DFT results

Task: estimate the r²SCAN result for a (010) slab of Mn5Fe (Cmmm) (2 Mn termination above MnFe).
Answer: mean in-plane tensile surface stress 0.0 N/m

Q: What does r2SCAN with HSE06 band edges give for a Cl-for-O substitution in post-aragonite barium carbonate (Wyckoff position 4e (0.25, 0.55, 0.63), at the chemical potential limit most favorable to the defect) (remark: further charges may be stable)?
A: The E_form (E_F at midgap) is 3.58 eV.